Simulation summary

formula	space group	case	functional	result
rock-salt ZrN	Fm-3m, #225	+1.5% uniaxial strain along [111]	r2SCAN	resistivity times mean free path, ρλ (in the basal plane) 6.923 10⁻¹⁶ Ω m²; resistivity times mean free path, ρλ (along c) 6.717 10⁻¹⁶ Ω m²; energy relative to the unstrained cell 2.825 meV/atom; uniaxial stress, positive in tension 4.968 GPa
TaNbC₂	P-6m2, #187	-	PBEsol	resistivity times mean free path, ρλ (in the basal plane) 11.12 10⁻¹⁶ Ω m²; resistivity times mean free path, ρλ (along c) 5.803 10⁻¹⁶ Ω m²
YIn₃	I4/mmm, #139	-	r2SCAN	resistivity times mean free path, ρλ (in the basal plane) 12.58 10⁻¹⁶ Ω m²; resistivity times mean free path, ρλ (along c) 9.964 10⁻¹⁶ Ω m²
Pt₂Pd	I4/mmm, #139	-	PBEsol	resistivity times mean free path, ρλ (in the basal plane) 4.024 10⁻¹⁶ Ω m²; resistivity times mean free path, ρλ (along c) 4.071 10⁻¹⁶ Ω m²
Ti2GaP	R-3m	-	r2SCAN	resistivity times mean free path, ρλ (in the basal plane) 23.07 10⁻¹⁶ Ω m²; resistivity times mean free path, ρλ (along c) 20.19 10⁻¹⁶ Ω m²
Ca₂CdSnN	P4/mmm, #123	-	PBEsol	resistivity times mean free path, ρλ (in the basal plane) 13.85 10⁻¹⁶ Ω m²; resistivity times mean free path, ρλ (along c) 12.83 10⁻¹⁶ Ω m²; Poisson's ratio (Hill average) 0.263; longitudinal speed of sound in a polycrystal 4.649 km/s; transverse speed of sound in a polycrystal 2.637 km/s; elastic Debye temperature 316.4 K
NbPt₂Ag	P4/mmm, #123	-	r2SCAN	resistivity times mean free path, ρλ (in the basal plane) 14.09 10⁻¹⁶ Ω m²; resistivity times mean free path, ρλ (along c) 8.080 10⁻¹⁶ Ω m²
Rh2Cu	I4/mmm	-	r2SCAN	resistivity times mean free path, ρλ (in the basal plane) 5.230 10⁻¹⁶ Ω m²; resistivity times mean free path, ρλ (along c) 5.456 10⁻¹⁶ Ω m²
Sc2AsSe	R-3m	on the lattice of Sc2AsS	r2SCAN	resistivity times mean free path, ρλ (in the basal plane) 13.25 10⁻¹⁶ Ω m²; resistivity times mean free path, ρλ (along c) 15.19 10⁻¹⁶ Ω m²
V₂Ni₂GeSi	P4mm, #99	-	PBEsol	resistivity times mean free path, ρλ (in the basal plane) 15.10 10⁻¹⁶ Ω m²; resistivity times mean free path, ρλ (along c) 7.061 10⁻¹⁶ Ω m²; Poisson's ratio (Hill average) 0.331; longitudinal speed of sound in a polycrystal 6.485 km/s; transverse speed of sound in a polycrystal 3.258 km/s; elastic Debye temperature 470.4 K
WTiPd₄	P4/mmm, #123	-	PBEsol	resistivity times mean free path, ρλ (in the basal plane) 6.756 10⁻¹⁶ Ω m²; resistivity times mean free path, ρλ (along c) 18.85 10⁻¹⁶ Ω m²; Poisson's ratio (Hill average) 0.327; longitudinal speed of sound in a polycrystal 5.091 km/s; transverse speed of sound in a polycrystal 2.582 km/s; elastic Debye temperature 351.3 K
IrRh	P-6m2	-	LDA	resistivity times mean free path, ρλ (in the basal plane) 4.813 10⁻¹⁶ Ω m²; resistivity times mean free path, ρλ (along c) 3.100 10⁻¹⁶ Ω m²
RhCu₂Ga	P4/mmm, #123	-	r2SCAN	resistivity times mean free path, ρλ (in the basal plane) 12.72 10⁻¹⁶ Ω m²; resistivity times mean free path, ρλ (along c) 27.67 10⁻¹⁶ Ω m²
LaYAg₂	P4/mmm, #123	-	PBEsol	resistivity times mean free path, ρλ (in the basal plane) 10.76 10⁻¹⁶ Ω m²; resistivity times mean free path, ρλ (along c) 16.94 10⁻¹⁶ Ω m²
Pt3Cu	I4/mmm	-	PBEsol	resistivity times mean free path, ρλ (in the basal plane) 6.809 10⁻¹⁶ Ω m²; resistivity times mean free path, ρλ (along c) 9.484 10⁻¹⁶ Ω m²
BaPdAg2	R-3m	-	BEEF-vdW	resistivity times mean free path, ρλ (in the basal plane) 14.62 10⁻¹⁶ Ω m²; resistivity times mean free path, ρλ (along c) 35.04 10⁻¹⁶ Ω m²
CuSn₂Sb	R3m, #160	on the lattice of AuSn2Sb	PBEsol	resistivity times mean free path, ρλ (in the basal plane) 12.81 10⁻¹⁶ Ω m²; resistivity times mean free path, ρλ (along c) 7.433 10⁻¹⁶ Ω m²
Nb₂PtPd	I4/mmm, #139	on the lattice of Nb2PtNi	r2SCAN	resistivity times mean free path, ρλ (in the basal plane) 7.489 10⁻¹⁶ Ω m²; resistivity times mean free path, ρλ (along c) 8.136 10⁻¹⁶ Ω m²
Sc₂GeTe	R3m, #160	-	SG4	resistivity times mean free path, ρλ (in the basal plane) 36.80 10⁻¹⁶ Ω m²; resistivity times mean free path, ρλ (along c) 30.20 10⁻¹⁶ Ω m²; energy relative to the P63/mmc structure 84.10 meV/atom
Ru₂ZnP	P4/mmm, #123	-	PBEsol	resistivity times mean free path, ρλ (in the basal plane) 7.219 10⁻¹⁶ Ω m²; resistivity times mean free path, ρλ (along c) 9.310 10⁻¹⁶ Ω m²
Pd	-	+1.6% uniaxial strain along [111], other dimensions held	BLYP	resistivity times mean free path, ρλ (in the basal plane) 4.688 10⁻¹⁶ Ω m²; resistivity times mean free path, ρλ (along c) 5.428 10⁻¹⁶ Ω m²; energy relative to the unstrained cell 2.394 meV/atom; uniaxial stress, positive in tension 2.748 GPa
TiN	P6₃/mmc, #194	started as P63/mmc	PBEsol	resistivity times mean free path, ρλ (in the basal plane) 9.503 10⁻¹⁶ Ω m²; resistivity times mean free path, ρλ (along c) 6.992 10⁻¹⁶ Ω m²; energy relative to the rocksalt structure 144.6 meV/atom
La₂Cu	R-3m, #166	-	PBEsol	resistivity times mean free path, ρλ (in the basal plane) 13.06 10⁻¹⁶ Ω m²; resistivity times mean free path, ρλ (along c) 9.026 10⁻¹⁶ Ω m²
ZrIn₂Zn	I4/mmm, #139	-	r2SCAN	resistivity times mean free path, ρλ (in the basal plane) 11.60 10⁻¹⁶ Ω m²; resistivity times mean free path, ρλ (along c) 10.73 10⁻¹⁶ Ω m²
TiPt₂	I4/mmm, #139	-	PBEsol	resistivity times mean free path, ρλ (in the basal plane) 9.186 10⁻¹⁶ Ω m²; resistivity times mean free path, ρλ (along c) 19.15 10⁻¹⁶ Ω m²
B2 RuAl	Pm-3m, #221	-4.5% uniaxial strain along [111]	PBEsol	resistivity times mean free path, ρλ (in the basal plane) 5.527 10⁻¹⁶ Ω m²; resistivity times mean free path, ρλ (along c) 5.487 10⁻¹⁶ Ω m²; energy relative to the unstrained cell 33.79 meV/atom; uniaxial stress, positive in tension -19.34 GPa
CaNiCu2	R3m	-	r2SCAN	resistivity times mean free path, ρλ (in the basal plane) 9.858 10⁻¹⁶ Ω m²; resistivity times mean free path, ρλ (along c) 23.10 10⁻¹⁶ Ω m²
Ca₂ScAg₃	P4/mmm, #123	-	PBEsol	resistivity times mean free path, ρλ (in the basal plane) 10.43 10⁻¹⁶ Ω m²; resistivity times mean free path, ρλ (along c) 14.21 10⁻¹⁶ Ω m²; Poisson's ratio (Hill average) 0.322; longitudinal speed of sound in a polycrystal 3.858 km/s; transverse speed of sound in a polycrystal 1.975 km/s; elastic Debye temperature 233.7 K
WO₂	Fm-3m, #225	-1% biaxial strain in the (001) plane	r2SCAN	resistivity times mean free path, ρλ (in the basal plane) 6.745 10⁻¹⁶ Ω m²; resistivity times mean free path, ρλ (along c) 6.616 10⁻¹⁶ Ω m²; energy relative to the unstrained cell -0.661 meV/atom; mean in-plane stress, positive in tension 0.423 GPa
PdAuNiSn	P3m1	on the lattice of InAuNiSn	r2SCAN	resistivity times mean free path, ρλ (in the basal plane) 13.31 10⁻¹⁶ Ω m²; resistivity times mean free path, ρλ (along c) 15.75 10⁻¹⁶ Ω m²
W₂Cu	P-3m1, #164	-	BEEF-vdW	resistivity times mean free path, ρλ (in the basal plane) 11.32 10⁻¹⁶ Ω m²; resistivity times mean free path, ρλ (along c) 7.170 10⁻¹⁶ Ω m²
ZnScS2	R-3m	-	r2SCAN	resistivity times mean free path, ρλ (in the basal plane) 20.91 10⁻¹⁶ Ω m²; resistivity times mean free path, ρλ (along c) 15.45 10⁻¹⁶ Ω m²